At the DFT (r2SCAN) level, tetragonal MoMn$_{2}$Al (No. 123) (remark: doubtful) shows a lowest optical phonon at the zone centre (negative if imaginary) of 157.8 cm⁻¹.